First-principles data

ZrVP (Pnma, #62) by r2SCAN => average self-force constant of Zr 213 N/m, average self-force constant of V 206 N/m, average self-force constant of P 209 N/m
ordered Ba0.5Sr0.5CuSeF (P4mm, #99) by r2SCAN => V/N 19.3 Å³ per atom
ErVO4 (I41/amd, #141), electrons as charge carriers by HSE06 => Seebeck coefficient S at T = 300 K and doping concentration 1e+18 cm⁻³ -509 μV K⁻¹, Seebeck coefficient S at T = 300 K and doping concentration 1e+19 cm⁻³ -313 μV K⁻¹, Seebeck coefficient S at T = 300 K and doping concentration 1e+20 cm⁻³ -135 μV K⁻¹, Seebeck coefficient S at T = 300 K and doping concentration 1e+21 cm⁻³ -36 μV K⁻¹
FrCaBO3 (P213, #198) by r2SCAN => francium phonon band centre 47 1/cm, calcium phonon band centre 237 1/cm, boron phonon band centre 883 1/cm, oxygen phonon band centre 437 1/cm
Ba6SnNb4O18 (R-3m, #166), electrons as charge carriers by HSE06 + spin-orbit coupling => Seebeck coefficient S at T = 300 K and doping concentration 1e+18 cm⁻³ -729 μV K⁻¹, Seebeck coefficient S at T = 300 K and doping concentration 1e+19 cm⁻³ -532 μV K⁻¹, Seebeck coefficient S at T = 300 K and doping concentration 1e+20 cm⁻³ -340 μV K⁻¹, Seebeck coefficient S at T = 300 K and doping concentration 1e+21 cm⁻³ -160 μV K⁻¹
MnCr2Se4 (C2/m, #12), temp. 600 K by r2SCAN => lattice thermal conductivity κL in the a direction 1.4 W m-1 K-1, b-direction phonon thermal conductivity kph 2.9 W m-1 K-1, lattice part of the thermal conductivity along c 2.1 W m-1 K-1
Na6WP4 (P63mc, #186) by r2SCAN + spin-orbit coupling (remark: The undoped crystal's own electrons and holes change the coefficient by 10 μV/K or more up to 10¹⁸ per cm³ at 900 K, and the second set's often at heavier doping and lower temperature too. Those values hang on the gap, and on giving electrons and holes the same relaxation time. r2SCAN usually makes a gap too narrow. HSE06 gives these bands a gap of 1.80 eV) => 900 K conductivity-to-relaxation-time ratio (undoped) 0.0019 ×10¹⁸ per Ω m s
CaLa2Ta2N6 (I4/mmm, #139) by r2SCAN => high-frequency dielectric constant ε∞ 9.41, ionic dielectric constant 63.7, real part of the refractive index 3.07, birefringence Δn 0.510, reflectance R (hν < Eg) 0.258, αe 28.6 Å³ per formula unit
wurtzite BAs (P63mc), electrons by r2SCAN + spin-orbit coupling => Seebeck coefficient S at T = 300 K and doping concentration 1e+18 cm⁻³ -524 μV K⁻¹, Seebeck coefficient S at T = 300 K and doping concentration 1e+19 cm⁻³ -328 μV K⁻¹, Seebeck coefficient S at T = 300 K and doping concentration 1e+20 cm⁻³ -149 μV K⁻¹, Seebeck coefficient S at T = 300 K and doping concentration 1e+21 cm⁻³ -64 μV K⁻¹
CuAu-ordered In0.5Al0.5As by r2SCAN+rVV10 and r2SCAN => elastic stiffness constant C11 124 GPa, elastic stiffness constant C12 29.8 GPa, elastic stiffness constant C13 52.9 GPa, elastic stiffness constant C33 98.4 GPa, elastic stiffness constant C44 46.2 GPa, elastic stiffness constant C66 23.9 GPa
TiGeO4 (Cmmm, #65), temp. 600 K by r2SCAN => phonon frequency at which cumulative κ_lat reaches 50% of the total 142 1/cm, phonon frequency at which cumulative κ_lat reaches 90% of the total 375 1/cm
CaWO4 (I41/amd, #141) by r2SCAN => αe 3.41, electron polaron binding energy Ep 191 meV, electron-polaron mass m_pol 2.5 m₀, αh 8.56, effective longitudinal optical phonon frequency 53 meV
BaSrS2 (P4/nmm), at 300 K by r2SCAN+rVV10 => median mean free path of heat-carrying phonons 44 nm, median group speed of heat-conducting phonon modes 2.2 km/s, median phonon lifetime (heat-carrying modes) 20 ps
Ag2CdGeO4 (I-4, #82) by HSE06 + spin-orbit coupling => intrinsic carrier conc. (T = 600 K) 1.2e+16 cm⁻³, intrinsic carrier conc. (T = 900 K) 3.4e+17 cm⁻³
LaRu2Al2B (P4/mmm, #123) by r2SCAN => plasma energy ħω_p 3.1 eV, RMS Fermi speed 0.43 ×10⁶ m/s, logarithmic average phonon frequency ω_log 21 meV, λ-weighted rms phonon frequency √⟨ω²⟩ 28 meV, Eliashberg function moment 2∫ω α²F(ω) dω 180 meV², phonon energy at which the cumulative electron-phonon coupling λ(ω) reaches half its total 20 meV
ordered Hg0.5Cd0.5Se (Cm, #8) by HSE06 + spin-orbit coupling => zero-doping Seebeck coefficient at 300 K in the third most conductive principal direction -759 μV K⁻¹, zero-doping Seebeck coefficient at 600 K in the third most conductive principal direction -366 μV K⁻¹, zero-doping Seebeck coefficient at 900 K in the third most conductive principal direction -238 μV K⁻¹